[LAK] Ta (space group Fd-3m, cubic) (remark: doubtful: it includes the strain energy of another functional's geometry): energy per atom referenced to the Cccm structure = 24.88 meV per atom